DFT results

When the (010) surface plane of TaRhP (space group Pnma) (5.6 Å thick) is calculated with rev-vdW-DF2 (remark: doubtful: it includes the strain energy of another functional's geometry), the γ_surf is 2.43 J m⁻².

When a neutral Rh-on-Mg antisite in CaMg2Rh (space group Cmcm) (32-atom cell, from the pure elements) is calculated with rev-vdW-DF2 (remark: doubtful: it includes the strain energy of another functional's geometry), the E_f is 0.78 eV.

When HfO2 (phase not stated) is measured, the density is 10 g/cm³. We ran HSE06 on HfO₂ (space group Pbcn) and found that its calculated density is 9.642 g/cm^3, its average nearest-neighbor distance ⟨dNN⟩ is 2.032 angstrom, its lattice parameter a is 4.875 angstrom, its b is 5.715 angstrom, its c is 5.206 angstrom and its mean Hf–neighbor distance (6 nearest neighbors) is 2.083 angstrom.

We ran PET-OMat-S (machine-learned potential) on Pd substituting for Pt (site 2 of 4) in Ca2HfPt7P3 (space group F222) (1 in 14) and found that its substitution energy E_sub is 0.27 eV.

We ran HSE06 on Sr₃MgY₃S₈ (space group R3̄m) and found that its density of states N(E) averaged over approximately EF ± 0.4 eV is 0.181 states/eV per atom.

When Zn7Al (space group P-6m2) is calculated with PBEsol, the density of states N(E) averaged over approximately EF ± 0.4 eV is 0.246 states/eV per atom.

When the neutral Si vacancy in ordered Ni₂Ge₀.₅Si₀.₅ (space group P4mm) (vs. pure elements, 24 atoms/cell) is calculated with SevenNet-l3i5 (machine-learned potential), the E_f is 2.83 eV.

We ran r²SCAN on In4Al3As6Sb (space group Cm) and found that its lattice parameter a is 7.340 angstrom, its b is 4.238 angstrom and its c is 24.34 angstrom.

When the (112̄0) surface plane of In₄NP₃ (space group P3m1) (8.0 Å thick) is calculated with BEEF-vdW (remark: doubtful: it includes the strain energy of another functional's geometry), the γ_surf is 0.45 J m⁻².

We ran GAM on Sc₂LiGa₂ (space group P4/mbm) (remark: doubtful: it relaxed to a cell whose proportions differ from the given one's by over 8%) and found that its formation energy from the elements is -0.30 eV per atom.

We ran EAM (force field) on W₃Mo₂Ni (space group Amm2) and found that its V/N is 15.3 Å³ per atom.

When a neutral Ti vacancy (site 1 of 3) in Zr3Ta2Ti3Si8 (space group Pm) (32-atom cell) is calculated with r²SCAN+SOC, the density of states N(E) averaged over approximately EF ± 0.4 eV is 0.397 states/eV per atom.

When the (112̄0) surface plane of InGaAlAs₃ (space group P3m1) (10.3 Å thick) is calculated with HSE06, the average nearest-neighbor distance ⟨dNN⟩ is 2.471 angstrom, the slab thickness d between the centres of the outermost atoms is 9.105 angstrom and the minimum distance between any two atoms is 2.416 angstrom.

When IrGe₂ (space group Fm3̄m) is calculated with r²SCAN, the lattice parameter a is 5.918 angstrom.

When 1T-NbSe2 (space group P-3m1) is calculated with r²SCAN, the density of states N(E) averaged over approximately EF ± 0.4 eV is 0.530 states/eV per atom.

When the (010) surface plane of TiRuSi (space group Pnma) (3.9 Å thick) is calculated with r²SCAN, the average nearest-neighbor distance ⟨dNN⟩ is 2.444 angstrom, the slab thickness d between the centres of the outermost atoms is 2.119 angstrom and the minimum distance between any two atoms is 2.442 angstrom.